First-principles data

(110) Sr2RuH6 surface [Fm-3m], film 10.6 angstroms in thickness; r2SCAN+SOC; EA 1.73 eV
Pb2SnSSe2 [P-3m1], (11-20) surface, 4.2 Å film; SG4; EA 3.11 eV
(100) MgZn2O3 surface [Pmn21], film 9.7 angstroms in thickness; r2SCAN meta-GGA; EA 3.66 eV
(100) K2NiF4-type Ba2SnO4 surface, film 6.2 angstroms in thickness; r2SCAN meta-GGA; EA 1.87 eV
(100) CdHg2STe2 surface [Imm2], film 4.5 angstroms in thickness; rev-vdW-DF2; EA 4.23 eV
BaMgAsF, (100)-cut slab, thickness ≈ 11 Å, indices referred to the ordered cell, Sb substituted for the outermost As; DFT (PBEsol); EA 2.80 eV
Ba2CdB2O6, (100)-cut slab, approx. thickness 8 Å, Pb instead of the outermost Ba; DFT (PBEsol); EA 2.97 eV
Rb2Li2PbO4 [C2/m], (010) surface, 6.9 Å film; HSE06 hybrid DFT; EA 2.70 eV
(11-20) RuTlF6 surface [R-3m], film 7.7 angstroms in thickness; optPBE-vdW; EA 7.05 eV
(010) ordered In0.6Ga0.4P surface [Imm2], film 10.1 angstroms in thickness; HSEsol; EA 3.76 eV
(001) PaCl4 surface [I41/amd], film 13.1 angstroms in thickness; HSE06 hybrid DFT; EA 4.02 eV
CsVS3, (100)-cut slab, thickness ≈ 10 Å, indices referred to the ordered cell, O substituted for the outermost S; DFT (PBEsol); EA 3.56 eV